r2SCAN run on 3C-gallium phosphide, V_{P} center, q = +3 (remark: such values missed their lab check, which had only other elements; one k-point can split like atoms by about 0.3 eV) finished: ΔEB(Ga 2p) relative to the perfect crystal (initial state, mean of 4 atoms 2.9 Å from the defect centre) = 1.51 eV, ΔEB(P 2p) relative to the perfect crystal (initial state, mean of 12 atoms 3.9 Å from the defect centre) = 0.96 eV